compound, space group, system, method, remark, result
InAl2Sb3, P-4m2, carriers: holes, "PBEsol, with HSE06's band energies", -, "ρ_acoustic/ρ_total for holes, to the nearest 5% 15 %; hole DOS effective mass from the HSE06 band structure 0.31 m_0"
KAsP2O7, C2/c, -, r²SCAN, -, volume 15 Å³/atom
KBa5Ru2H12OF, P4/m, -, r²SCAN, -, G-modulus 27 GPa; E 69 GPa
Ni7O8, Cmmm, "double counting: following, bands: r2scan, kelvin: 600, wavelength: 633", r2SCAN+DMFT at 600 K with no U on the anions, "as a metal, which may be false", paramagnetic band gap in the DMFT optical calculation 0.0 eV; reflectivity at 633 nm (DMFT) 16 %; optical absorption coefficient α at λ = 633 nm (DMFT) 13.6 per μm; ratio of DMFT to DFT optical spectral weight up to 0.5 eV 6 %; DMFT solar absorptance of a flat metal surface 81 %; visible light transmittance of a 10 nm metal film (DMFT) 74 %
Sc3MgNbP5, P63mc, (0001) surface, r²SCAN, -, surface energy σ 1.2 J/m²
Cd2Ge2AsP3, C2, "wavelength: 670, thickness: 2000, diameter: 20, bias: 3, gap: HSE06, bands: semilocal", "HSE06, with r2SCAN's spin-orbit correction", -, computed band gap energy Eg of the photodiode material 1.34 eV
K2Ge2O3, I213, -, HSE, -, computed Eg^dir 2.46 eV; computed E_gap with SO coupling 2.38 eV
In4Al15BAs20, P1, -, r2SCAN+rVV10, -, volume 23 Å³/atom
KBaAu4, P6/mmm, -, r²SCAN, -, D_calc 9.51 g/cm³; cohesion energy 3.31 eV atom⁻¹; D(EF) 0.239 per eV per atom
Ag2Cd2GaAsTe6, Cm, -, r²SCAN, -, computed Eg^dir 1.27 eV
BeCo2O4, Fd-3m, -, r2SCAN+U+rVV10, -, D_calc 5.64 g/cm³; energy relative to the most stable decomposition products 6 meV atom⁻¹
LaMoO3, Cmcm, -, r2SCAN+U, -, bulk modulus B 173 GPa